We ran r2SCAN+rVV10 on the reaction O-Si(SiCl3)Cl(OH)* + H2O → O-Si(SiCl3)(OH)2* + HCl (co-reactant's ligand exchange; following O-H* + Si2Cl6 → O-Si(SiCl3)Cl2* + HCl and then O-Si(SiCl3)Cl2* + H2O → O-Si(SiCl3)Cl(OH)* + HCl; the grafted Si is bonded to one O of the surface; SiCl3 = trichlorosilyl) on (101)-oriented alpha-cristobalite SiO₂ with a silanol number of 4.9 OH/nm2 (all single silanols) (1.63 nm² cell) and found that its Hirshfeld net atomic charge of the reacting chlorine in the activated complex is -0.32 e, its vacuum-aligned highest occupied eigenvalue of the slab in the final state without any gas-phase product is -7.77 eV, its lowest unoccupied eigenvalue of the final-state slab (E_vac = 0, any gas-phase product removed) is -1.86 eV and its Δμz per cell (z outward, surface after the step minus surface before, any gaseous product removed) is -0.19 e Å. We ran rev-vdW-DF2//r2SCAN+rVV10 on the reaction F(g) → F(surface) on bare Nb(110) following fluorine adsorption, 9.8 × 10¹⁴ cm⁻² F added (0.92 nm² cell) (remark: r2SCAN+rVV10 missed its lab check) and found that its mean ΔE_rxn from zero up to this coverage is -5.94 eV.